{"formula": "Al5As3Se3", "sg": "#8", "case": "carriers: both", "xc": "PBEsol, with HSE06's band energies", "momentum scattering time of holes [fs]": 5, "magnitude of the Seebeck coefficient at a hole concentration of 10¹⁸ cm⁻³ in that model [uV/K]": 550, "hole density-of-states effective mass (HSE06 bands) [m₀]": 2.78, "ambipolar charge-carrier mobility (μ_amb) [cm² V⁻¹ s⁻¹]": 17.9}
{"formula": "Ti4CN", "sg": "P21/c", "xc": "isotropic Eliashberg theory in r2SCAN", "superconducting transition temperature from isotropic Eliashberg theory [K]": 0.2}